| compound | symmetry | case | functional | result |
|---|---|---|---|---|
| CoScO3 perovskite | - | - | r2SCAN | bulk modulus 239 GPa |
| triclinic Mg3Zn16AlO(OH)20F19 (10-1) surface | P1 | - | r2SCAN | surface energy 0.72 J/m2 |
| trigonal NiZrTe (0001) surface | P-3m1 | - | learned potential, on a structure that it relaxed and DFT didn't | adsorption energy of H by a learned potential, on a structure that it relaxed and DFT didn't -0.01 eV |
| FeCoB | P4/mbm | - | r2SCAN | density 7.84 g/cm³; energy above competing phases 48 meV/atom; cohesive energy 5.40 eV/atom; states at Fermi level 0.68 per eV per atom |
| triclinic CuZn10Ga3Al4V6N24 | P1 | - | r2SCAN | shear modulus 79 GPa; Young's modulus 208 GPa |
| monoclinic TiFe24Zn7 | Cm | - | r2SCAN | formation energy 0.00 eV/atom |
| monoclinic LiCuCdSiSe2S2 | C2 | - | r2SCAN+rVV10 | formation energy -0.78 eV/atom |
| hexagonal Hf5Sn2B8 | P-6m2 | - | r2SCAN | formation energy -0.88 eV/atom |
| monoclinic Zr2Ni7 | C2/m | - | r2SCAN | shear modulus 81 GPa; Young's modulus 213 GPa |
| trigonal CsNbTeO6 | P312 | neutral O vacancy defect (Vac_O) | r2SCAN | change of the net moment by a vacancy 0.00 μB |
| tetragonal Mn5In2N5 | I4/mmm | - | r2SCAN | volume 12.4 Å³/atom |
| pseudobrookite Sc2TiO5 | - | - | r2SCAN+rVV10 | calculated least direct gap 3.74 eV |